Crystal  Symmetry  Case  Method  E_surf [J m⁻²]
Ti5Rh6Al  Immm  (100) surface  LDA  2.46
Nd2Ga2Sb  R-3m, no. 166  (01-15) facet  r²SCAN  0.83